DFT results

[GGA-PBEsol] 4H-SiC (space group P63mc, no. 186), Re at the C position, 4H phase, k site of the C sublattice, net charge +3, with off-center relaxation of Re (remark: from a small supercell, whose images affect the defect strongly): on-site force constant of Re along the softest direction = 17.4 eV/Å², middle eigenvalue of the on-site force-constant matrix of Re = 27.8 eV/Å², Re self-force constant along the stiffest principal axis = 32.3 eV/Å²
[r²SCAN] diamond (C), substitutional Re, net charge: +1, number of unpaired electrons: 2: onsite force constant Φ_ii of the rhenium atom along any direction = 52.8 eV/Å²